Compound & Space group & System & Functional & Remark & Result \\
\hline
RhCo2Al3 & P4/mmm & neutral Rh vacancy, 24-atom cell & GGA-PBEsol & - & density of states within about 0.4 eV of the Fermi energy 0.481 states/eV per atom; spin polarization ratio near the Fermi energy 6.59 %; net spin magnetisation per cell 1.048 μB; max. atomic spin moment m$_s$ 0.185 μB \\
Ru$_3$TaTi$_2$ (010) surface & Cmmm & 6.5-Å-thick slab & WC & - & density of states within about 0.2 eV of the Fermi energy 0.832 states/eV per atom \\
NiP$_2$Zr (100) surface & P4/nmm & 7.2-Å-thick slab & AM05 & doubtful: it includes the strain energy of another functional's geometry & surface energy per unit area 1.90 J/m² \\
Mn4Ru4Rh4SiGe3 & P-43m & - & GGA-PBEsol & - & crystal density 10.16 g/cc; mean nearest-neighbor separation 2.555 Å; cell length a 5.939 Å; average bond length from Ge to its 8 closest atoms 2.582 Å; average bond length from Si to its 8 closest atoms 2.541 Å \\
Be$_2$Se$_5$Zn$_3$ (11-20) surface & R3m & 3.8-Å-thick slab & r²SCAN & - & IP 6.29 eV \\
BaVRuO6 & P312 & (11-20) surface, 10.2 Å film & GGA-PBEsol & not the ground state & E$_{vac}$ − E$_{CBM}$ 4.99 eV \\
FeIK$_2$O$_6$ & Fm-3m & neutral Fe-on-I antisite (FeI), periodic cell with 40 atoms & GGA-PBEsol & not the ground state; doubtful: the moment doesn't fit the electron count, so bands are partly filled on this k-mesh & net spin magnetisation per cell 24.39 μB; max. atomic spin moment m$_s$ 3.687 μB \\
Ag$_2$Cu$_3$ & I4/mmm & - & GGA-PBEsol & - & elastic stiffness c33 148.2 GPa; elastic stiffness c44 74.93 GPa; Poisson's ratio ν$_H$ in the Hill approximation 0.386; longitudinal wave velocity of the polycrystalline aggregate 4.354 km/s; transverse elastic wave velocity in the polycrystal 1.875 km/s; Debye temperature Θ$_D$ from the average sound velocity 264.9 K \\